Task: estimate the CCSD(T) with measured sublimation enthalpies result for the reaction 3 WOF4(g) + 3/2 CH3CH(CH3)OH(g) → W(s) + 2 WF6(g) + 9/2 CO(g) + 6 H2(g).
Answer: ΔH<sub>rxn</sub>(298 K) 7.50 eV

Q: What does ωB97M(2) with measured sublimation enthalpies give for the Ni(CH<sub>2</sub>CHCH<sub>2</sub>)<sub>2</sub>/O<sub>3</sub> process for Ni, Ni(CH<sub>2</sub>CHCH<sub>2</sub>)<sub>2</sub>(g) + 17 O<sub>3</sub>(g) → Ni(s) + 6 CO<sub>2</sub>(g) + 17 O<sub>2</sub>(g) + 5 H<sub>2</sub>O(g) (remark: the same calculation in ωB97M-V missed its lab check)?
A: The ΔH<sub>rxn</sub>(298 K) is -68.71 eV.